First-principles data

cubic C₃GeSi₄ (P-43m), at 4 GPa by DFT-HSE06 → calculated band gap 0.0 eV
Ti3S4Te2 (P-3m1) by LDA (VWN) → density of states within about 0.2 eV of the Fermi level 0.439 states/eV per atom
cubic MgPd₂Ti (Fm-3m), lattice fixed to that of MgHfPd₂ by DFT-HSE06 → density of states within about 0.2 eV of the Fermi level 0.602 states/eV per atom, mean Fermi velocity 5.497 10⁵ m/s
cubic La₃OSn (Pm-3m), biaxial ε∥ = +0.8%, (001) plane by DFT-r2SCAN → density 6.991 g/cm³, mean distance to the nearest neighbour 2.743 Å, shortest distance from La to its first shell of neighbours 2.516 Å, longest distance from La to its first shell of neighbours 2.551 Å, strain normal to the (001) plane -0.546 %